an O vacancy with added N near the interface of amorphous Al2O3 on amorphous InGa3Zn2O8, 0.8 Å into the amorphous InGa3Zn2O8 from interface 2 / DFT-r2SCAN (remark: one site in one model; one charge is only metastable; the glass itself may hold the carrier; the passivant doesn't stay bonded at the defect; includes a wider rearrangement of the stack; an unsure charge correction; the same calculation in HSE06 missed its lab check) / trap energy E_T − E_V for the +4/+3 transition, with respect to the a-InGa3Zn2O8 valence band 1.99 eV